Computed values

With optB88-vdW//rev-vdW-DF2, we obtain for CHCHCHC* dissociation to CCHCHC* + H* at the (100) surface of iridium (remark: not checked against measurements) an energy of reaction with all species adsorbed separately of -0.15 eV.
With rev-vdW-DF2, we obtain for the reaction Ni(acac)* → Ni(CH3C(O)CHC(CH2)O)* + H* on Al-terminated NiAl(100) (acac: acetylacetonate) (remark: this method puts whole depositions too far uphill) an energy of reaction with all species adsorbed separately of -0.88 eV.
Calculations on the reaction AlH(EtCp)* → AlH* + (EtCp)* on Al/Ru-terminated RuAl(110) with rev-vdW-DF2 (remark: this method puts whole depositions too far uphill; an adsorbate's ring lies on the surface, and has nearly left its metal) yield an energy of reaction with all species adsorbed separately of -0.09 eV.
With r2SCAN+rVV10//rev-vdW-DF2, we obtain for the reaction Al(iPr-amd)(CH3)2* → Al(CH3)2* + iPr-amd* on Al-terminated Ni2Al3(10-11) (iPr-amd: N,N'-diisopropylacetamidinate) (remark: this method puts whole depositions too far uphill) an energy of reaction with all species adsorbed separately of -0.35 eV.
With r2SCAN+rVV10//rev-vdW-DF2, we obtain for the reaction AlH(CH3)2* → Al(CH3)2* + H* on Al/Cu-terminated η2-CuAl(001) (axes b < c < a) (remark: this method puts whole depositions too far uphill) an energy of reaction with all species adsorbed separately of 0.39 eV.
With r2SCAN+rVV10//rev-vdW-DF2, we obtain for the reaction NH3* → NH2* + H* on Mo(110) precovered with 1.1 PhMe per nm² (1.75 nm² cell) (remark: not checked against measurements) an energy of reaction with all species adsorbed separately of -1.02 eV.
With r2SCAN+rVV10//rev-vdW-DF2, we obtain for the *Si(CH$_{3}$)$_{3}$(OC(CH$_{3}$)(CHC(CH$_{3}$)(O))) → *acac + *Si(CH$_{3}$)$_{3}$ step on cobalt (0001) (acac: acetylacetonate) (remark: not checked against measurements) an energy of reaction with all species adsorbed separately of -0.07 eV.
With r2SCAN+rVV10, we obtain for the ligand transfer Cl* + Hdmae → dmae* + HCl (dmae = 2-dimethylaminoethoxide), which hands dmae to a top Hf atom (originally bonded to 4 O and 3 Cl) on chlorinated monoclinic HfO2(-111), with 9.2 Cl per nm² (1.31 nm² cell) (remark: not checked against measurements; a far lower form of the product probably exists; includes the strain of a crowded layer) a ΔE (separated reactants → separated products) of -0.68 eV, a final-state energy before desorption, relative to the separated reactants of -0.99 eV and a ΔE$_{des}$ of the gaseous product of 0.31 eV.